Simulation summary

At the transition-state theory on ωB97M-V//r2SCAN+rVV10 level, the reaction Hf(NEtMe)4 → HfC12H32N4(H)* (in which the surface's O-H bond parts, with what it took from the surface in brackets; Hf(NEtMe)4 = tetrakis(ethylmethylamido)hafnium) at a full inhibitor layer of aniline (bound by aniline + OH* → C6H6N* + H2O; 4.2 per nm²), less one molecule per cell, on non-crystalline HfO$_{2}$ with 6.7 surface OH groups per square nanometer (supercell area 1.19 nm², p$_{gas}$ = 10 Pa) (remark: not checked against measurements; crowded by its periodic images; one patch of a glass that a learned potential made; the product can fall back, so it assumes a further step that takes 1 s; with estimated vibrations) shows a log10(net TOF / s⁻¹) at 150 °C, without competing reactions of -3.1, a log10(net TOF / s⁻¹) at 250 °C, without competing reactions of -6.0 and a log10(net TOF / s⁻¹) at 350 °C, without competing reactions of -8.0.